Simulation summary

Crystal & Case & Theory & Remark & Vacuum-level shift ΔE$_{vac}$ from the unmodified surface, with the slab-interior potential as reference [eV] \\
\hline
Si(110) with top-site H termination (one H per top Si atom) and 7.2 Cl per nm² substituted for H & in-plane supercell area: 1.25 nm2 & RPBE//r2SCAN+rVV10 & r2SCAN+rVV10 missed its lab check on level shifts & 1.00 \\
HCl-covered hydroxylated α-Al$_{2}$O$_{3}$(0001) (bridging OH 15.3 nm⁻², HCl 0.7 nm⁻²) & in-plane supercell area: 1.37 nm2 & r2SCAN+rVV10 & - & 1.08 \\
initially unpassivated, dimerized germanium (100) in the buckled p(2×2) structure, after taking up 0.8 HBr per nm² by adsorption & in-plane supercell area: 1.28 nm2 & HSE06//r2SCAN+rVV10 & r2SCAN+rVV10 missed its lab check on level shifts & 0.27 \\
initially bare diamond(100), with symmetric dimers (2×1), after adsorbing 15.8 O per nm² & 1.01 nm² cell & RPBE//r2SCAN+rVV10 & a rebuilt layer, which a real surface needn't reach; r2SCAN+rVV10 missed its lab check on level shifts; r2SCAN+rVV10's magnetism here may be an artefact & 2.77 \\
Cl-substituted, OH-terminated amorphous SiO$_{2}$ (rearranged, 1.4 OH nm⁻² replaced) & in-plane supercell area: 1.45 nm2 & RPBE//r2SCAN+rVV10 & one patch of a glass that a learned potential made & 0.28 \\
surface obtained from bare a-HfO$_{2}$ by exchanging 7.5 O per nm² for 2 F apiece & in-plane supercell area: 1.20 nm2 & rev-vdW-DF2//r2SCAN+rVV10 & a rebuilt layer, which a real surface needn't reach; one patch of a glass that a learned potential made; the slab may be too thin & 1.52 \\
HF-treated bixbyite In$_{2}$O$_{3}$(111) (bare before treatment, 3.4 HF/nm² adsorbed) & in-plane supercell area: 1.78 nm2 & r2SCAN+rVV10 & a rebuilt layer, which a real surface needn't reach & 0.01 \\
hydroxylated (111) surface of MgO bearing 13.1 bridging OH groups per nm², following uptake of 2.2 HF molecules per nm² & in-plane supercell area: 0.92 nm2 & rev-vdW-DF2//r2SCAN+rVV10 & a rebuilt layer, which a real surface needn't reach & 1.23 \\
β-Si3N4(0001) with 6.0 F and 6.0 NH per nm², after replacing 4.0 N per nm² by 3 F each & 1.50 nm² cell & r2SCAN+rVV10 & a rebuilt layer, which a real surface needn't reach & 1.24 \\
a rearranged form of fluorinated rutile TiO2(110), with terminal F and bridging F, after adsorbing 3.5 HF per nm² & 1.15 nm² cell & RPBE//r2SCAN+rVV10 & a rebuilt layer, which a real surface needn't reach; sensitive to the slab's thickness & -0.47 \\
Cl-substituted, OH-terminated amorphous InGaZnO$_{4}$ (rearranged, 3.4 OH nm⁻² replaced) & in-plane supercell area: 1.16 nm2 & r2SCAN+rVV10 & a rebuilt layer, which a real surface needn't reach; one patch of a glass that a learned potential made & 0.76 \\
Si$_{0.5}$Ge$_{0.5}$(100)-(2×1), initially with one H on each dimer atom, in which 0.8 H per nm² have been swapped for Cl & in-plane supercell area: 1.23 nm2 & RPBE//r2SCAN+rVV10 & one random arrangement of the alloy; r2SCAN+rVV10 missed its lab check on level shifts & 0.18 \\